Simulation summary

With GGA-PBEsol, we obtain for WSi2C3 [Imm2] (-0.75% uniaxial strain along [001]) a mean density of states in a window of roughly ±0.2 eV centred on EF of 0.488 states/eV per atom, an E_strained − E_unstrained of 0.474 meV/atom and a uniaxial stress (+ tensile, − compressive) of -1.713 GPa.
With rMGGAC, we obtain for Al3Cu2Y [P6/mmm] a mean density of states in a window of roughly ±0.2 eV centred on EF of 0.219 states/eV per atom.
Calculations on Al5Pt [P-3m1] with vdW-DF-cx yield a mean density of states in a window of roughly ±0.2 eV centred on EF of 0.395 states/eV per atom.
Calculations on 1T-PdSe2 [P-3m1] (+2% [0001] uniaxial strain) with r²SCAN yield a mean density of states in a window of roughly ±0.2 eV centred on EF of 0.369 states/eV per atom, a mean carrier speed at the Fermi energy of 4.764 10⁵ m/s, an E_strained − E_unstrained of 0.743 meV/atom and a uniaxial stress (+ tensile, − compressive) of 0.491 GPa.
Calculations on Cd4SSe2Te [R3m] with r²SCAN yield a mean density of states in a window of roughly ±0.2 eV centred on EF of 0.134 states/eV per atom.
With rev-vdW-DF2, we obtain for Ag8Al [I4/mmm] ((110) biaxial strain, ε = -1.5%) a mean density of states in a window of roughly ±0.2 eV centred on EF of 0.273 states/eV per atom.
Calculations on MgSn [Pm-3m] with r²SCAN+SOC yield a mean density of states in a window of roughly ±0.2 eV centred on EF of 0.460 states/eV per atom.
With GGA-PBEsol, we obtain for C3Ge5 [R3m] a mean density of states in a window of roughly ±0.2 eV centred on EF of 0.177 states/eV per atom.
With GGA-PBEsol, we obtain for N4NbTi2Zr [R3m] a mean density of states in a window of roughly ±0.2 eV centred on EF of 0.393 states/eV per atom, a Hill shear modulus of 174.0 GPa, an E_Hill of 436.7 GPa, a C11 of 507.8 GPa, a C12 of 164.8 GPa and a C13 of 210.8 GPa.
Calculations on Al6IrLa [P4/mmm] with r²SCAN yield a mean density of states in a window of roughly ±0.2 eV centred on EF of 0.332 states/eV per atom, a Hill shear modulus of 57.32 GPa, an E_Hill of 143.7 GPa, a C11 of 181.2 GPa, a C12 of 48.69 GPa and a C13 of 62.56 GPa.
Calculations on B19 IrW ((010) biaxial strain, ε = -2.25%) with vdW-DF2 yield a mean density of states in a window of roughly ±0.2 eV centred on EF of 0.676 states/eV per atom, a mean carrier speed at the Fermi energy of 5.358 10⁵ m/s, an E_strained − E_unstrained of 32.11 meV/atom and a mean in-plane stress σ∥ (positive = tensile) of -14.43 GPa.
With optB86b-vdW, we obtain for MgNiP [P4/nmm] a mean density of states in a window of roughly ±0.2 eV centred on EF of 0.531 states/eV per atom.
Calculations on CuScSi [P6_3/mmc] ((0001) biaxial strain, ε = +0.8%) with r²SCAN yield a mean density of states in a window of roughly ±0.2 eV centred on EF of 0.392 states/eV per atom, an E_strained − E_unstrained of 1.416 meV/atom and a mean in-plane stress σ∥ (positive = tensile) of 1.917 GPa.
With r²SCAN+rVV10, we obtain for omega-Nb [P6/mmm] a mean density of states in a window of roughly ±0.2 eV centred on EF of 0.961 states/eV per atom and a mean carrier speed at the Fermi energy of 4.654 10⁵ m/s.
Calculations on Ni5SnSb [P4/mmm] (on the lattice of Pt5SnSb) with LDA yield a mean density of states in a window of roughly ±0.2 eV centred on EF of 0.739 states/eV per atom.
Calculations on orthorhombic B2Ru ((010) biaxial strain, ε = +0.5%) with GGA-PBEsol yield a mean density of states in a window of roughly ±0.2 eV centred on EF of 0.222 states/eV per atom, an intraband plasma frequency ωp (isotropic average) of 3.577 eV, an orientation-averaged ρλ product of 18.84 10⁻¹⁶ Ω m², an E_strained − E_unstrained of 0.870 meV/atom and a mean in-plane stress σ∥ (positive = tensile) of 3.089 GPa.
With HSE06, we obtain for CoTe5 [P2/m] (at 2 GPa) a mean density of states in a window of roughly ±0.2 eV centred on EF of 0.484 states/eV per atom.
With GGA-PBEsol, we obtain for Nb2ScZn6 [P6/mmm] a mean density of states in a window of roughly ±0.2 eV centred on EF of 0.656 states/eV per atom, a Hill shear modulus of 81.27 GPa, an E_Hill of 201.1 GPa, a C11 of 246.7 GPa, a C12 of 72.40 GPa and a C13 of 77.80 GPa.
Calculations on WAl2 [Cmcm] (at 3 GPa) with r²SCAN+rVV10+SOC yield a mean density of states in a window of roughly ±0.2 eV centred on EF of 0.243 states/eV per atom.
With GGA-PBEsol, we obtain for Pt2SSe5Zr [P3m1] a mean density of states in a window of roughly ±0.2 eV centred on EF of 0.130 states/eV per atom.
With GGA-PBEsol, we obtain for Cd2SnPbPSb3 [P1] a mean density of states in a window of roughly ±0.2 eV centred on EF of 0.068 states/eV per atom.
With r²SCAN-L, we obtain for rutile O2Os a mean density of states in a window of roughly ±0.2 eV centred on EF of 0.453 states/eV per atom.
Calculations on Ru3Zn [P4/mmm] (lattice fixed to that of Co3Zn) with GGA-PBEsol yield a mean density of states in a window of roughly ±0.2 eV centred on EF of 0.821 states/eV per atom and a mean carrier speed at the Fermi energy of 5.079 10⁵ m/s.
With r²SCAN+D3(BJ)-ATM+SOC, we obtain for SiTaZr [P-62m] (lattice fixed to that of ZrMoSi) a mean density of states in a window of roughly ±0.2 eV centred on EF of 0.784 states/eV per atom.